Computed values

r2SCAN on HSE06 geometries run on 4H-SiC (space group P63mc), Pd on Si's site, 4H polytype, charge -1, spin 3/2, on the hexagonal site of Si, about C3v symmetry, nucleus: Si with 4 C at 1.87 to 1.89 Å, 6.18 Å from the atom with the most spin, mean of 3 alike (remark: the isotropic part lacks core polarization) finished: ²⁹Si a_iso = -2.52 MHz, ²⁹Si anisotropic hyperfine parameter b (with A∥ = a + 2b) = -0.22 MHz
DD-PBE0 on HSE06 geometries run on diamond cubic Si (space group Fd-3m), Zn on Si's site next to interstitial Cr, charge -1, spin 5/2, about C3v symmetry, nucleus: Si with 4 Si at 2.36 Å, 4.53 Å from the atom with the most spin, mean of 3 alike (remark: the isotropic part lacks core polarization) finished: ²⁹Si a_iso = -4.53 MHz, ²⁹Si anisotropic hyperfine parameter b (with A∥ = a + 2b) = -0.14 MHz